Calculations on K₂Pd(NO₃)₄ in P2₁/c with r2SCAN yield a mean atoms-in-molecules (AIM) basin volume for K of 20.5 Å3, a mean atoms-in-molecules (AIM) basin volume for Pd of 19.0 Å3, a mean atoms-in-molecules (AIM) basin volume for N of 5.8 Å3 and a mean atoms-in-molecules (AIM) basin volume for O of 15.5 Å3.

With r2SCAN+U, we obtain for Sr₂BiNiO₆ in P2₁/c a DOS at the Fermi level of 0.023 per eV per atom.

With r2SCAN, we obtain for MgIrSn in Pnma a ratio of absorption cross-section to particle volume for a small sphere suspended in water at wavelengths of 400 to 700 nm of 19 μm²/μm³ and a ratio of absorption cross-section to particle volume for a small sphere suspended in water at wavelengths of 700 to 1350 nm of 7.3 μm²/μm³.

Calculations on La₈Bi₃Sb₃ in C2 with r2SCAN+rVV10 yield a d(log moment)/d(log volume) of 12.8 and a bulk modulus of elasticity of 50.2 GPa.

Calculations on Co₂TaIn in Fm-3m with r2SCAN yield a calculated energy gap of 0.00 eV.

Calculations on C9H16N3O5P in P-1 with r2SCAN with spin–orbit coupling yield a valence-band spin splitting of 0.00 meV, a valence-band spin-splitting coefficient α of 0.00 eV Å, an energy separation of the spin-split conduction bands of 0.00 meV and a k-linear conduction-band spin-splitting coefficient of 0.00 eV Å.

Calculations on CaRhAl4Si2 in P4/mmm with r2SCAN yield an elastic tensor component C11 of 169 GPa, an elastic tensor component C12 of 58.8 GPa, an elastic tensor component C13 of 62.3 GPa, an elastic tensor component C33 of 182 GPa, an elastic tensor component C44 of 65.4 GPa and an elastic tensor component C66 of 53.5 GPa.

Calculations on La₄RhIn₁₂ in Im-3m with r2SCAN yield an average La Bader charge of 1.28 e, an average Rh Bader charge of -0.91 e and an average In Bader charge of -0.35 e.

With r2SCAN, we obtain for Mg₂Ag₅Au in Pbam an average Mg Bader charge of 1.58 e, an average Ag Bader charge of -0.42 e and an average Au Bader charge of -1.07 e.

With r2SCAN, we obtain for Ca3Zn6Ge5 in Pmmn a DOS at the Fermi level of 0.23 per eV per atom.

Calculations on RhCu₃Zn₆ in P2₁/m with r2SCAN yield a plasma energy of 5.21 eV, a √⟨v_F²⟩ of 7.33 ×10⁵ m/s, a resistivity–mean free path product (ρλ) of 14.1 ×10⁻¹⁶ Ω m², an ωp,min of 4.40 eV, a Drude plasma energy (maximum over directions) of 5.83 eV and a resistivity scaling figure of merit ρλ for the best axis of 11.6 ×10⁻¹⁶ Ω m².

Calculations on BaPbBr₄ in P4/mmm with r2SCAN+rVV10 shifted to the HSE06 gap yield a direct optical absorption onset E_onset at 1 μm⁻¹ of 3.78 eV, a calculated E_onset − Eg of 0.26 eV, a direct optical absorption onset E_onset at 10 μm⁻¹ of 4.77 eV, an α_direct at λ = 589 nm of 0.00 per μm and an ideal solar cell efficiency for a 0.5 μm thick absorber with direct absorption only of 0.3 %.

Calculations on ScMgCo in Cmcm with r2SCAN yield a net magnetic moment μ of 0.26 μB/atom.

With r2SCAN, we obtain for La₂IrPd₃Al₄ in P-4m2 an ε2^inter(3 eV) of 7.1 and an ε2^inter(5 eV) of 6.5.

With r2SCAN, we obtain for Sc6Sb2Te3Se in C2/m a mean atoms-in-molecules (AIM) basin volume for Sc of 12.4 Å3, a mean atoms-in-molecules (AIM) basin volume for Sb of 37.8 Å3, a mean atoms-in-molecules (AIM) basin volume for Te of 38.4 Å3 and a mean atoms-in-molecules (AIM) basin volume for Se of 30.9 Å3.

Calculations on InGeO₃ in P-31m with r2SCAN yield a me* of 0.26 mₑ.